Computed values

evGW@r²SCAN gives ordered CdS₀.₅Se₀.₅ in P4̄m2, tetragonal a calculated direct band gap of 1.859 eV.